| Crystal | Symmetry | Functional | DOS within ~0.2 eV of E_F [states/eV per atom] |
|---|---|---|---|
| monoclinic C5 Hf2 Ta3 | C2/m | AM05 | 0.267 |